First-principles data

formula, space group, theory, bulk modulus B0 [GPa]
CoAl2, Cmcm, PBEsol, 148
ScGaAl2N4, Pm, PBEsol, 180